First-principles data

According to rev-vdW-DF2, SiF4 adsorbate on the Si-terminated (011) surface of IrSi (axis setting b < a < c) precovered with 10.2 F atoms per nm² (1.57 nm² cell) (remark: this method missed its lab check on clean surfaces; the surface itself rearranges; the layer rearranges into a lower form than its reference; the layer has a lower arrangement that the search missed; the search may have missed a lower arrangement of the layer; may include a further rebuilding of the surface) has a ΔE_ads (negative for stable adsorption) of -0.19 eV and a ΔE_ads relative to the clean surface (positive = weaker adsorption) of 0.05 eV.
At the optB88-vdW//rev-vdW-DF2 level, N2 on O-precovered Ru(0001) (9.8 O/nm²) (1.02 nm² cell) (remark: the same calculation in rev-vdW-DF2 missed its lab check on clean surfaces) shows a ΔE_ads (negative for stable adsorption) of -0.56 eV and a ΔE_ads relative to the clean surface (positive = weaker adsorption) of 0.17 eV.
According to rev-vdW-DF2, Mo(CO)6 adsorbed on Mo(321) precovered with 10.8 O per nm² (1.67 nm² cell) (remark: this method missed its lab check on clean surfaces; an adsorbed state may be short-lived) has a ΔE_ads (negative for stable adsorption) of -0.48 eV.
At the r²SCAN+rVV10 level, adsorbed SiH2I2 on a bare β-Si3N4 (0001) surface (coverage 0.67 per nm², intact) (remark: not checked against measurements; the surface is metastable, as it has a lower form; at best metastable, as a reacted form is lower in r2SCAN+rVV10) shows a binding energy to the surface (negative if bound) of -1.47 eV.
At the rev-vdW-DF2 level, CF3CHO adsorbed on Ir(111) precovered with 2.9 I per nm² (1.03 nm² cell) (remark: this method missed its lab check on clean surfaces) shows a ΔE_ads (negative for stable adsorption) of -1.18 eV and a ΔE_ads relative to the clean surface (positive = weaker adsorption) of -0.05 eV.
At the r²SCAN+rVV10//rev-vdW-DF2 level, RhCl(CO)2(ads) on (Al,Rh)-terminated RhAl(110) with preadsorbed Al (15.8 nm⁻²) (1.01 nm² cell) (remark: the same calculation in rev-vdW-DF2 missed its lab check on clean surfaces; the surface itself rearranges; a bond is so stretched that an adsorbate may be little more than its pieces; an adsorbed state may be short-lived; it may split as it lands) shows a ΔE_ads (negative for stable adsorption) of -3.67 eV.
According to r²SCAN+rVV10//rev-vdW-DF2, atomic Cl adsorbed on Rh(211) precovered with 3.7 P per nm² (1.07 nm² cell) (remark: the same calculation in rev-vdW-DF2 missed its lab check on clean surfaces; the slab's lower magnetic state isn't used) has a ΔE_ads (negative for stable adsorption) of -3.74 eV and a ΔE_ads relative to the clean surface (positive = weaker adsorption) of 0.31 eV.
At the HSE06-D3//r²SCAN+rVV10 level, InMe3 adsorbed on hydroxylated α-Al2O3(1-102), with 4.1 terminal OH and 4.1 bridging OH per nm² (coverage 0.82 per nm², intact) (remark: not checked against measurements) shows a binding energy to the surface (negative if bound) of -1.40 eV.